Computed values

| Formula | Case | Theory | Remark | Static relative permittivity εr normal to c at constant strain | Clamped static relative permittivity along the c axis |
|---|---|---|---|---|---|
| ZnO (wurtzite), Na content 8.33% and In content 8.33% of cation sites | no applied stress, one SQS realization with cell contents Zn40Na4In4O48 | r2SCAN+rVV10 | not checked against measurements | 9.09 | 10.16 |